r2SCAN ΔSCF on r2SCAN+rVV10 geometries predicts that a C atom (in C3H10N, which has no bond to the surface; bonded to 3 H and N) of reacted HNEtMe (turned into C3H10N (with H from the slab, with no bond to the surface)) on hydroxylated α-quartz SiO$_{2}$(0001) (9.7 geminal OH/nm²) (coverage 0.70 × 10¹⁴ cm⁻²) (remark: its lab check passed, but had no case like this; other products may be lower) has an E$_{B}$(C 1s) (adsorbate-free surface E$_{vac}$ = 0, calibrated to one experimental line) of 292.37 eV.